{"formula": "cadmium selenate", "sg": "Pmn2_1", "case": "(100) face, 9.9 Å film", "xc": "r²SCAN", "CBM depth below vacuum [eV]": 5.43}
{"formula": "InSbS", "sg": "Cm", "case": "free-standing 2D crystal, 1 layer", "xc": "r2SCAN+D3(BJ)", "remark": "doubtful", "CBM depth below vacuum [eV]": 5.27}
{"formula": "BiInSe3", "sg": "Pnma", "case": "(010) surface, 8.2 Å film", "xc": "r²SCAN", "CBM depth below vacuum [eV]": 4.28}
{"formula": "B4CO4", "case": "(110) film, about 12 Å thick (on the ordered crystal's own axes), with Se for the outermost O", "xc": "HSE", "CBM depth below vacuum [eV]": 3.41}
{"formula": "Rb2CdCl2Br2", "sg": "I4/mmm", "case": "(100) face, 10.4 Å film", "xc": "r2SCAN+D4", "CBM depth below vacuum [eV]": 2.87}
{"formula": "Ag2AuGaF6", "sg": "C2/m", "case": "(010) face, 17.1 Å film", "xc": "WC", "CBM depth below vacuum [eV]": 4.95}
{"formula": "Ba2MgO3", "sg": "C2/c", "case": "(001) face, 18.7 Å film", "xc": "HSE", "CBM depth below vacuum [eV]": 1.09}
{"formula": "Ca5As4P4", "sg": "C2/m", "case": "(010) surface, 12.1 Å film", "xc": "GGA-PBEsol", "CBM depth below vacuum [eV]": 2.61}
{"formula": "α-gallia", "case": "(11-20) face, 5.0 Å film", "experimental value": "Ga2O3 (C2/m): electron affinity = 4 eV", "xc": "GGA-PBEsol", "CBM depth below vacuum [eV]": 5.35}
{"formula": "YSc4AlN6", "sg": "C2/m", "case": "(100) face, 9.5 Å film", "xc": "mTASK", "CBM depth below vacuum [eV]": 1.07}
{"formula": "Sr3AsSb", "sg": "Pmmn", "case": "(100) face, 4.7 Å film", "xc": "DFT-LDA", "CBM depth below vacuum [eV]": 2.21}
{"formula": "TiGa2F8", "sg": "C2/m", "case": "(010) face, 10.3 Å film", "xc": "r²SCAN", "CBM depth below vacuum [eV]": 5.72}